[ωB97M-V//ωB97X-D3(BJ)] gas-phase dissociation MoEtCl3 → MoCl3 + C2H5 (remark: not checked against measurements): bond strength (BDE, 0 K) = 2.13 eV
[HSE06 (partly with r²SCAN force constants) + T-matrix and Boltzmann transport] wurtzite AlN, vanadium on the Al site, defect charge +2, conc. 1E20 cm-3, w/o free-carrier scattering, directional avg. (remark: the same calculation in r2SCAN missed its lab check on dopants that give free carriers; the defect's scattering is probably a little low): LTC at 300 K with the defect modelled solely by changes in interatomic force constants = 253 W m-1 K-1
[r²SCAN-D4//ωB97X-D3(BJ)] dissociative ionization of gaseous AlBrI2 into AlBrI + I⁺ + 2 e⁻ by electron impact (remark: not checked against measurements): minimum energy thermochemically required for the reaction at 0 K = 13.66 eV
[optB88-vdW//r²SCAN+rVV10] pristine Mo(110), reaction PhSH → S* + C6H5* + H* (in which further bonds part too; PhSH = benzenethiol), surface cell area 1.12 nm² (remark: not checked against measurements; other bonds change too): ΔEr for forming the adsorbed products from the non-interacting reactants = -5.65 eV
[HSE06 on r²SCAN geometries] a-In–Ga–Zn–O with cation ratio In:Ga:Zn = 3:1:2, O atom (bonded to 2 In and 2 Zn; 3.10 Å from the defect) at an O vacancy holding one H (charge +1; as H on metal; the missing O was bonded to 2 In and 2 Zn; nearest metals Zn at 1.9 Å, In at 2.1 Å, In at 2.9 Å, Zn at 3.1 Å and Ga at 3.1 Å) (remark: such values missed their lab check; a learned potential made the glass; the sign means little, as η is near 1): ¹⁷O quadrupolar coupling constant C_Q = -0.79 MHz
[HSE06 ΔSCF on r²SCAN+rVV10 geometries] amorphous Al2O3 surface at a coverage of 7.2 OH per nm², C atom (bonded to 3 H and C; 0.6 Å above the adsorbate-free surface's top heavy atom) of intact adsorbed acetylacetone (enol), θ = 0.90 nm⁻² (remark: one small patch, and a learned potential made the glass; the surface is metastable, as it has a lower form): carbon 1s ionisation energy referred to the adsorbate-free surface's vacuum level after calibration against a single measured line = 290.46 eV
[harmonic transition-state theory on optB88-vdW//rev-vdW-DF2] the reaction CH2CHCHCH2O* + O* → CH2CHCHCHO* + OH* on Rh(211) (remark: the same calculation in rev-vdW-DF2 missed its lab check on barriers): log10 of the forward rate constant in s⁻¹ at 200 °C, per site at unit coverages = 0.6, log10 of the forward rate constant in s⁻¹ at 300 °C, per site at unit coverages = 2.7, log10 of the forward rate constant in s⁻¹ at 400 °C, per site at unit coverages = 4.2, log10 kb (s⁻¹ per site, unit coverages) at 300 °C = -5.5
[ωB97X-D3(BJ)] gaseous TiCpCl3⁺, doublet, cation of: trichloro(cyclopentadienyl)titanium: zero-point energy EZP = 2.398 eV
[PW6B95-D3(BJ)//ωB97X-D3(BJ)] gas-phase reaction MoCl5 + Si(NH2)4 → Mo(NH2)Cl4 + SiCl(NH2)3, second reactant: a molecular model of an amino group; surface modeled: silicon nitride (remark: not checked against measurements): molar reaction enthalpy ΔrH at T = 298 K = -61.5 kJ mol⁻¹
[HSE06] N on Si's site with added H near the interface of HfO2/SiO2 on Si0.75Ge0.25(001) strained to Si, distance into Si0.75Ge0.25 from interface 1: 2.7 Å (upper (001) face of Si0.75Ge0.25, SiO2 overlayer) (remark: one site in one model; not checked against measurements): binding energy (positive if bound) relative to interstitial H 6.6 Å into the Si0.75Ge0.25 (Fermi level at the VBM of Si0.75Ge0.25) = 1.91 eV, binding energy (positive if bound) relative to interstitial H 6.6 Å into the Si0.75Ge0.25 (Fermi level at mid-gap of Si0.75Ge0.25) = 2.37 eV, binding energy (positive if bound) relative to interstitial H 6.6 Å into the Si0.75Ge0.25 (Fermi level at the CBM of Si0.75Ge0.25) = 1.62 eV
[LAK on r²SCAN geometries] InGaZnO4 (amorphous, low density, 5.24 g/cm³), O atom (bonded to 2 In and 1 Zn; 3.95 Å from the defect) at interstitial H (charge -1; as a hydroxyl; nearest metals In at 2.4 Å, In at 2.5 Å, Zn at 2.6 Å, Zn at 2.8 Å and Ga at 3.1 Å) (remark: such values missed their lab check; a learned potential made the glass; metals trap two of the electrons, and in HSE06 such forms are almost never as stable as charge +1; includes a lasting rearrangement of the glass): ¹⁷O quadrupolar coupling constant C_Q = 5.38 MHz
[r2SCAN] additional O atom in a-TiSi, mean over cells, most stable site half filled in equilibrium with ideal triplet O2 gas (remark: not checked against measurements; a site's energy may be too low, if the glass itself settled; a most stable site has a host atom moved to another place, and a lower one may have been missed; a learned potential made the glass): log10 gas pressure (bar, 25 °C) = -126.9, log10 gas pressure (bar, 100 °C) = -99.4, log10 gas pressure (bar, 400 °C) = -51.0
[rev-vdW-DF2] substitutional B on one Al site 4.7 Å below the Al-terminated θ-CuAl2(001) surface, optimized geometry has B off its nominal site (remark: run without spin, though it may be magnetic): z(B) − z(top atoms of clean surface) = -4.66 Å, B displacement from the ideal lattice site = 1.24 Å, distance from the boron atom to its nearest aluminum neighbor = 2.20 Å, distance from the boron atom to its nearest copper neighbor = 2.41 Å, atoms-in-molecules (AIM) charge of boron = -1.86 e, maximum host-atom displacement = 0.11 Å
[r²SCAN molecular dynamics] fluorinated monoclinic HfO2(-111) at a coverage of 18.3 F nm⁻², one impact of a neutral 5 eV H atom, incident along the normal, aimed at a point 0.1 Å from the highest Hf atom, on a line that passes 0.54 Å from F 1.8 Å above the top and 0.10 Å from Hf at the top, slab at 0 K, depths below the host's highest atom, negative above it (remark: one trajectory, not a mean): projectile depth at 0.3 fs = -4.54 Å, projectile depth at 2.3 fs = -3.91 Å, projectile depth at 4.4 fs = -3.28 Å, projectile depth at 6.6 fs = -2.66 Å, projectile depth at 8.4 fs = -2.22 Å, projectile depth at 9.3 fs = -2.10 Å
[RPA+rSE@PBEsol//r²SCAN+rVV10] SiMe3Cl adsorbed on bare anatase TiO2(101), molecular adsorption, coverage 0.86 nm⁻² (remark: not checked against measurements; at best metastable, as a reacted form is lower in r2SCAN+rVV10): adsorption energy (negative if bound) = -0.83 eV
[r²SCAN with spin–orbit coupling + Boltzmann transport with a constant relaxation time] rammelsbergite (NiAs2), at the r2SCAN equilibrium geometry, lattice constants ordered c < a < b (remark: the same calculation in r2SCAN missed its lab check on Hall coefficients for a constant mean free path; the mean Hall coefficient's sign depends on the scattering that is assumed): weak-field ordinary Hall coefficient at 295 K with the magnetic field along the a axis = 2.42 ×10⁻¹⁰ m³/C, weak-field ordinary Hall coefficient at 295 K with the magnetic field along the b axis = 1.03 ×10⁻¹⁰ m³/C, ordinary weak-field Hall coefficient at 295 K with the field along the c axis (negative for electron-like carriers) = -3.19 ×10⁻¹⁰ m³/C, ordinary RH at 295 K (low-field limit, directional average, negative if electron-like) = 0.087 ×10⁻¹⁰ m³/C
[rev-vdW-DF2//r²SCAN+rVV10] bare Pt(111), reaction BuSH → SBu* + H* (by S-H scission; BuSH = butanethiol), 1.07 nm² cell (remark: r2SCAN+rVV10 missed its lab check on barriers; its electronic state is in doubt): Ea from the adsorbed state = 0.19 eV, TS energy relative to separated reactants = -1.48 eV
[HSE06] Pca21-phase Hf0.5Zr0.5O2 with silicon on 3.12% of its cation sites and charge-uncompensated vacancies on 1.56% of its O sites, unstressed, disorder represented by a single Zr16Hf15SiO63 quasirandom cell (remark: not checked against measurements): calculated band gap (counting any defect levels) = 3.00 eV
[PBEsol] Al0.83Sc0.17N (wurtzite), Ga content 16.7% of cation sites, unstressed, disorder represented by a single Al32Sc8Ga8N48 quasirandom cell: clamped static relative permittivity perpendicular to the c axis = 9.47, κ33 (static, fixed strain) = 11.71
[optB88-vdW//r²SCAN+rVV10] a-SiO2 with a surface OH coverage of 4.1 per nm², reaction O-[C3H9Si]* + Zr(NMe2)4 → O-Zr(NMe2)3* + [C3H9Si]NMe2 (Zr(NMe2)4 = tetrakis(dimethylamido)zirconium) at a full inhibitor layer of (dimethylamino)trimethylsilane (bound by SiMe3(NMe2) + H* → SiC3H9* + C2H7N; 2.8 per nm²), less one molecule per cell,, surface cell area 1.45 nm² (remark: not checked against measurements; one patch of a glass that a learned potential made; the slab has a lower form): TS energy relative to separated reactants = 1.27 eV, Ea from the adsorbed state = 2.32 eV, ΔEr for forming the adsorbed products from the non-interacting reactants = -0.07 eV, energy of the separated products relative to the separated reactants = -0.60 eV
[B3LYP-D4/C-PCM] fourth transition state in the aqueous cleavage of the Si-N bond of Si(NH2)2(OH)-NHSiH3 (a cluster model of silicon nitride) by HF with H3O⁺, 3 further explicit waters, etchant at 1 mol/L, its parts already together, associative path; at this point: 3 H transfers: Si-N bond distance (bond to the leaving group) = 1.818 Å, unsigned wavenumber of the imaginary mode = 445 1/cm
[r²SCAN on r²SCAN+rVV10 geometries] unsupported 8-cation-layer Hf0.5Zr0.5O2 (011) slab cleaved from the monoclinic P21/c phase, alternating planes of hafnium and zirconium, 2 by 1 cell, pristine surfaces (remark: not checked against measurements): surface energy γ (mean of both faces) = 1.67 J/m2, total energy relative to the bulk m-phase (P21/c) = 488.6 meV per cation, absolute vacuum-level difference between the two surfaces = 0.00 eV
[r²SCAN+rVV10] bare Ru(0001) surface, surface Ru atom (bonded to H and 9 Ru; level with the adsorbate-free surface's top heavy atom; one of 3 alike) beside reacted HCl (split into Cl (on Ru) and H (on Ru)), θ = 0.99 nm⁻² (remark: other products may be lower): bond length d(Ru-H) = 1.90 Å, min. Ru-Ru bond distance = 2.57 Å, max. Ru-Ru bond distance = 2.74 Å
[HSE06 ΔSCF on r²SCAN geometries] zinc-blende InP (F-43m), vacancy of P, charge +1, atom: In with 3 P at 2.51 Å, 2.9 Å from the defect (remark: such values missed their lab check, which had only other elements; one k-point can split like atoms by about 0.3 eV): binding-energy shift of the In 3d photoemission peak from its position in the defect-free material = 0.78 eV